DFT results

Mg3ZrPt2 (space group Pmc21, orthorhombic), C(i)^0, 24-atom host supercell, chemical potentials taken from the elemental phases by r2SCAN+SOC (remark: doubtful: it includes the strain energy of another functional's geometry) → formation enthalpy 0.87 eV
Ba2La2CoTe2O12 (space group R-3, rhombohedral), V(O)^0 (next to 1 Te), 38-atom host supercell, chemical potentials taken from the elemental phases by GGA-PBEsol → formation enthalpy 2.34 eV
RhTe6Cl3 (space group R-3c), neutral Te vacancy, 40-atom cell, from the pure elements by HSE06+D3(BJ) (remark: doubtful: it includes the strain energy of another functional's geometry) → formation enthalpy 1.60 eV
Ca3MgO4 (space group Pmmm, orthorhombic), V(O)^0 (site 3 of 3), 32-atom host supercell, chemical potentials taken from the elemental phases by MS-B86bl (remark: doubtful: it includes the strain energy of another functional's geometry) → formation enthalpy 6.29 eV
Ge3SiO8 (space group C2, monoclinic), O(i)^0, 24-atom host supercell, chemical potentials taken from the elemental phases by GGA-PBEsol → formation enthalpy 1.74 eV
Y3Fe2Co6Ni (space group C2/m), neutral Y vacancy (16-fold site), 36-atom cell, from the pure elements by SevenNet-0 (machine-learned potential) → formation enthalpy 1.97 eV
Ca3Ir4Ge4 (space group I-43m), neutral Ca vacancy, 33-atom cell, from the pure elements by PET-OMat-S (machine-learned potential) → formation enthalpy 2.36 eV
Y2Ru3CoSi4 (space group P-4m2, tetragonal), Co(Ru)^0 (site 3 of 3), 30-atom host supercell, chemical potentials taken from the elemental phases by r2SCAN+rVV10 → formation enthalpy 0.33 eV
Sr5Cu2O8 (space group I4/mmm, tetragonal), B(i)^0, 45-atom host supercell, chemical potentials taken from the elemental phases by MS1 (remark: doubtful: it includes the strain energy of another functional's geometry) → formation enthalpy -2.84 eV
MgTi2C (space group R-3m, rhombohedral), V(Mg)^0, 28-atom host supercell, chemical potentials taken from the elemental phases by r²SCAN → formation enthalpy 1.64 eV
ScPdSn (space group P-62c, hexagonal), V(Sn)^0, 36-atom host supercell, chemical potentials taken from the elemental phases by AM05 (remark: doubtful: it includes the strain energy of another functional's geometry) → formation enthalpy 2.94 eV
VPtS4 (space group C2/m, monoclinic), Vac(Pt)^0, 36-atom host supercell, chemical potentials taken from the elemental phases by r2SCAN+D3(BJ) → formation enthalpy 3.64 eV
Sn4TeS7, neutral Sn vacancy (next to 6 S) in a sheet, 36-atom cell, from the pure elements by PET-OMAD-S (machine-learned potential) → formation enthalpy 3.75 eV
Mg3Ni4P4 (space group C2/m, monoclinic), V(Mg)^0 (6-fold site), 33-atom host supercell, chemical potentials taken from the elemental phases by r²SCAN → formation enthalpy 1.30 eV
NbNi14Zn (space group P4/mmm, tetragonal), V(Ni)^0 (site 2 of 5), 32-atom host supercell, chemical potentials taken from the elemental phases by GGA-PBEsol → formation enthalpy 1.36 eV
Zr4Co7Ge3Si3 (space group R3m), neutral Co vacancy (12-fold site), 34-atom cell, from the pure elements by HSE (remark: doubtful: it includes the strain energy of another functional's geometry) → formation enthalpy 1.56 eV